Computed values

indium scandium gallium nitride InSc4GaN6 (space group Cmmm) by r2SCAN -> volume 11.3 Å³/atom
InSbSe3 (space group R3m), two-dimensional structure, 1 monolayer by LDA (remark: doubtful) -> ionization energy 5.91 eV